Computed values

When Sc₃GaO₆ in R3̄ is calculated with DFT-r2SCAN, the high-frequency dielectric constant ε∞ is 4.18, the lattice contribution to the static dielectric constant is 9.75, the optical index n is 2.04, the birefringence δ is 0.015, the R (below Eg) is 0.118 and the electronic polarisability is 14.0 Å³ per formula unit.
We ran r2SCAN+U and HSE06 on TiVO4 in I41md (remark: has imaginary modes) and found that its high-frequency dielectric constant ε∞ is 6.84, its optical index n is 2.61, its birefringence δ is 0.034, its R (below Eg) is 0.200, its electronic polarisability is 9.59 Å³ per formula unit and its highest longitudinal-optic (LO) polar mode frequency is 868 cm⁻¹.
When Rb₃Mn₂Cl₇ in I4/mmm is calculated with DFT-HSE06, the high-frequency dielectric constant ε∞ is 2.79, the optical index n is 1.67, the birefringence δ is 0.022, the R (below Eg) is 0.063 and the electronic polarisability is 29.4 Å³ per formula unit.
We ran DFT-r2SCAN on Sr₂PtZrO₆ in Fm3̄m (remark: has imaginary modes) and found that its high-frequency dielectric constant ε∞ is 5.10, its optical index n is 2.26, its birefringence δ is 0.000, its R (below Eg) is 0.149, its electronic polarisability is 18.2 Å³ per formula unit and its highest longitudinal-optic (LO) polar mode frequency is 799 cm⁻¹.
We ran DFT-r2SCAN on Ca6SnO8 in Fm-3m and found that its high-frequency dielectric constant ε∞ is 3.35, its lattice contribution to the static dielectric constant is 7.74, its optical index n is 1.83, its birefringence δ is 0.000, its R (below Eg) is 0.086 and its electronic polarisability is 22.6 Å³ per formula unit.
When Ba₂AlMoO₆ in I4/mmm is calculated with r2SCAN+U and HSE06, the high-frequency dielectric constant ε∞ is 4.67, the lattice contribution to the static dielectric constant is 22.7, the optical index n is 2.16, the birefringence δ is 0.032, the R (below Eg) is 0.135 and the electronic polarisability is 16.5 Å³ per formula unit.
When natisite-type Li₂TiSiO₅ is calculated with DFT-HSE06, the high-frequency dielectric constant ε∞ is 3.20, the optical index n is 1.79, the birefringence δ is 0.032, the R (below Eg) is 0.080 and the electronic polarisability is 9.16 Å³ per formula unit.
When BaSbO₂Cl in Cmcm is calculated with DFT-r2SCAN, the high-frequency dielectric constant ε∞ is 3.76, the lattice contribution to the static dielectric constant is 6.67, the optical index n is 1.94, the birefringence δ is 0.141, the R (below Eg) is 0.102 and the electronic polarisability is 12.1 Å³ per formula unit.
We ran DFT-HSE06 on Ba₂Sc₂(B₂O₅)(BO₃)₂ in C2/c and found that its high-frequency dielectric constant ε∞ is 3.11, its optical index n is 1.76, its birefringence δ is 0.035, its R (below Eg) is 0.076 and its electronic polarisability is 23.1 Å³ per formula unit.
We ran DFT-r2SCAN on Bi₂Si₃O₉ in P6₃/m and found that its high-frequency dielectric constant ε∞ is 3.39, its lattice contribution to the static dielectric constant is 6.43, its optical index n is 1.84, its birefringence δ is 0.054, its R (below Eg) is 0.088 and its electronic polarisability is 20.4 Å³ per formula unit.
We ran DFT-HSE06 on Sr₂CaBiN in P4/mmm and found that its high-frequency dielectric constant ε∞ is 9.27, its optical index n is 3.04, its birefringence δ is 0.178, its R (below Eg) is 0.256 and its electronic polarisability is 23.2 Å³ per formula unit.
We ran DFT-r2SCAN on CaTi₂SnO₆ in Amm2 and found that its high-frequency dielectric constant ε∞ is 5.07, its lattice contribution to the static dielectric constant is 13.9, its optical index n is 2.25, its birefringence δ is 0.076, its R (below Eg) is 0.148 and its electronic polarisability is 17.6 Å³ per formula unit.
When C6H12MnN8O4 in P-1 is calculated with DFT-HSE06, the high-frequency dielectric constant ε∞ is 3.05, the optical index n is 1.75, the birefringence δ is 0.355, the R (below Eg) is 0.074 and the electronic polarisability is 28.7 Å³ per formula unit.
We ran DFT-HSE06 on Sr2AgZnF8 in P-1 and found that its high-frequency dielectric constant ε∞ is 2.33, its optical index n is 1.53, its birefringence δ is 0.129, its R (below Eg) is 0.044 and its electronic polarisability is 13.2 Å³ per formula unit.
When Ce(SO4)2·4H2O in Fddd is calculated with DFT-HSE06, the high-frequency dielectric constant ε∞ is 3.01, the optical index n is 1.74, the birefringence δ is 0.182, the R (below Eg) is 0.072 and the electronic polarisability is 21.5 Å³ per formula unit. Experiment gives Ce(SO4)2(H2O)4 (phase not stated) a refractive index of 1.654 (single crystal, least principal value, orange form).
When CaMn₄O₆ in P2₁ is calculated with DFT-HSE06, the high-frequency dielectric constant ε∞ is 4.92, the optical index n is 2.22, the birefringence δ is 0.338, the R (below Eg) is 0.143 and the electronic polarisability is 16.6 Å³ per formula unit.